{"compound": "Ca2InSb", "space_group": "#38", "method": "DFT-PBEsol", "density of states within about 0.2 eV of the Fermi level [states/eV per atom]": 0.677, "mean Fermi velocity [10⁵ m/s]": 3.645}
{"compound": "RuCoB2", "space_group": "#11", "method": "DFT (LDA)", "density of states within about 0.2 eV of the Fermi level [states/eV per atom]": 0.867}
{"compound": "Nb6CN2", "space_group": "P-3m1", "system": "-2% biaxial strain in the (0001) plane", "method": "DFT-PBE", "remark": "doubtful: the average over energy may be far from the value at the Fermi level itself, and can even change the other way", "density of states within about 0.2 eV of the Fermi level [states/eV per atom]": 0.447}
{"compound": "Ti2CuAl", "space_group": "#123", "system": "+1.8% shear strain between [001] and [110]", "method": "DFT (LDA)", "density of states within about 0.2 eV of the Fermi level [states/eV per atom]": 1.006}
{"compound": "NbWS3Te", "space_group": "#156", "system": "+1.6% biaxial strain in the (0001) plane", "method": "DFT (r2SCAN)", "density of states within about 0.2 eV of the Fermi level [states/eV per atom]": 0.465}
{"compound": "PbSiAs2", "space_group": "#160", "method": "vdW-DF", "density of states within about 0.2 eV of the Fermi level [states/eV per atom]": 0.114}
{"compound": "Co2IrSi6", "space_group": "#71", "method": "DFT (LDA)", "density of states within about 0.2 eV of the Fermi level [states/eV per atom]": 0.330}
{"compound": "rutile-type tungsten(IV) oxide", "method": "WC", "density of states within about 0.2 eV of the Fermi level [states/eV per atom]": 0.287}